Computed values

When random substitution of aluminum by hafnium in tetragonal CuAl2 (space group I4/mcm, no. 140) (defect-to-lattice-site ratio 2.9:100, corresponding to 4% of the aluminum positions) is calculated with DFT (PBEsol) (remark: many defects may have changed form on relaxing), the typical nearest-neighbour Hf–Hf separation is 5.19 Å, the typical separation of Hf from its nearest Cu neighbour is 2.71 Å, the typical separation of Hf from its nearest Al neighbour is 2.79 Å, the typical nearest-neighbour Cu–Cu separation is 2.42 Å, the typical separation of Cu from its nearest Al neighbour is 2.51 Å and the typical nearest-neighbour Al–Al separation is 2.70 Å.